Simulation summary

According to r2SCAN meta-GGA, AgCd2AlTe4 (No. 82) has a theoretical Eg of 1.3 eV. According to r2SCAN+rVV10, LaIr3 (No. 166) has a ΔHf of -0.6 eV per atom. At the r2SCAN meta-GGA level, Ti6Ga2C (P4/mmm) shows a bulk modulus of 136 GPa. At the HSE06 hybrid DFT level, LaPtI (No. 164) shows a theoretical Eg of 1.4 eV. According to AMSET without the carriers' screening of phonons (r2SCAN's bands fitted to HSE06's, with spin-orbit coupling), SrCaP2 (No. 189) has an AMSET electron drift mobility at T = 900 K of 11 cm2/V·s, an AMSET power factor at 900 K and optimal electron doping of 22.7 μW/(cm K²), an AMSET thermopower at n = 10¹⁹ cm⁻³ and T = 900 K of -477 uV/K, a peak dimensionless figure of merit for electron carriers at 900 K with an assumed phonon thermal conductivity κph of 0.99, an electron drift mobility along the second-best axis at T = 900 K from AMSET of 2 cm2/V·s and a 1/τ_POP (electrons, pure crystal, 900 K) of 251.5 per ps. According to Boltzmann equation in r2SCAN+D4, Ge2SiSb3 (No. 12) has a fraction of the phonon thermal conductivity carried by interband tunneling at 300 K (r2SCAN BTE) of 0.00 %, an average lattice thermal conductivity at 300 K from the Boltzmann transport equation with r2SCAN of 9.10 W/(m·K), an average frequency-normalised phonon broadening at 300 K from r2SCAN including dispersion interactions of 0.6 %, a 300 K lattice thermal conductivity (LTC) in the lowest-κ direction from r2SCAN Boltzmann transport calculations of 2.01 W/(m·K) and a r2SCAN+rVV10 anisotropy ratio (max/min) of the lattice thermal conductivity at 300 K of 8.7. At the r2SCAN+DMFT at 600 K with a fixed double counting level, Hf2TaMn3 (No. 164) (double counting: fixed, bands: r2scan, kelvin: 600) (remark: with mostly assumed scattering) shows a DMFT-calculated S²/ρ in the PM phase at 600 K of 0.0 μW/(cm K²) and a κel (DMFT, PM phase, T = 600 K) of 62.9 W/(m·K). At the r2SCAN with the coupling to phonons level, La3Ni2In7 (No. 65) shows a linear specific heat coefficient γel (r2SCAN, incl. any SOC correction) of 25.55 mJ/(mol K²).